Calculated properties

| compound | space group | case | functional | calculated energy gap [eV] |
|---|---|---|---|---|
| Ti6VCrMn8 | I4/mmm, no. 139 | - | DFT (PBEsol) | 0.00 |
| YURh4B4C2 | Cmmm, no. 65 | - | HSE12 | 0.00 |
| Ag2ZnF5 | Cmcm | - | hybrid DFT (HSE06) | 0.00 |
| GaAlAsSb | Pmc21, no. 26 | (010)-oriented surface, 14.4 Å thick layer | hybrid DFT (HSE06) | 0.93 |